Within GGA-PBEsol, the tetragonal SbTeY₂(110) surface (space group No. 123) (9.2 Å thin film) (remark: doubtful) is found to have a WF of 3.3 eV. the monoclinic CuNiZr₂(001) surface (space group No. 11) (17.8 Å thin film) was studied in vdW-DF3-opt1, where its WF equals 3.4 eV. Within HSE06 hybrid DFT, the hexagonal GaIn₂Mg₆(101̄0) surface (space group No. 189) (13.9 Å thin film) is found to have a WF of 3.9 eV. Within HSE06 hybrid DFT, the monoclinic AuNiSn₆(110) surface (space group No. 12) (9.9 Å thin film) is found to have a WF of 4.3 eV. Within HISS, a (100) film of Zr2Co2Sn (about 11 Å thick (on the ordered crystal's own axes), with Mn for the outermost Co) (remark: doubtful) is found to have a WF of 4.0 eV. the rhombohedral ClHYZr(112̄0) surface (space group No. 160) (5.3 Å thin film) was studied in GGA-PBEsol, where its WF equals 3.1 eV. Within HSE06 hybrid DFT, the cubic InRhRuTi(110) surface (space group No. 216) (6.6 Å thin film) is found to have a WF of 4.2 eV. A (001) slab of Al₂NiTi (thickness t ≈ 12 Å (ordered-cell indices), Ag substitution at the outermost Al sites) was studied in r2SCAN meta-GGA, where its WF equals 4.1 eV.